DFT results

Compound; Symmetry; System; Theory; Lowest zone-centre optic mode frequency (negative when imaginary) [cm-1]
ordered BaMg0.5Cd0.5Zn2Au2; C2/m, #12; on the lattice of Ba2MgInAu4Zn4; DFT-r2SCAN; 43.84